According to r2SCAN on r2SCAN+rVV10 geometries, the adsorbed product of the step Fe(CO)5 → Fe(CO)4* + CO on hydroxylated monoclinic HfO2(-111) surface (2.3 terminal OH/nm², 2.3 bridging OH/nm²) (coverage 0.76 per nm²) (remark: the product may have lower forms) has a vacuum level with the adsorbate relative to that of the adsorbate-free surface of 0.24 eV.